Simulation summary

crystal; case; theory; remark; log₁₀ of the surface reaction rate constant k (s⁻¹) from the adsorbed state at 25 °C; log₁₀ of the surface reaction rate constant k (s⁻¹) from the adsorbed state at 250 °C; log₁₀ of the surface reaction rate constant k (s⁻¹) from the adsorbed state at 600 °C
α-cristobalite SiO2(101) with 4.9 Si-CH3 per nm²; etch step (*O)3Si(CH3) + HF(g) + HF(g) → (*O)3SiF + CH4(g) + HF(g) (HF replacing CH3, with a second HF as the proton's relay), 1.63 nm² cell; transition-state theory on HSE06-D3(BJ)//r²SCAN+rVV10; r2SCAN+rVV10 missed its lab check on barriers; -26.7; -10.4; -1.7
clean β-Si3N4(0001) surface; etch step Br2(g) → Br (on 1 N and 1 Si) + Br (on 1 Si) (Br2 breaking its Br-Br bond), cell area 1.50 nm²; transition-state theory on rev-vdW-DF2//r²SCAN+rVV10; "not checked against measurements; a lower path may exist; the surface is metastable, as it has a lower form"; 3.2; 7.2; 9.3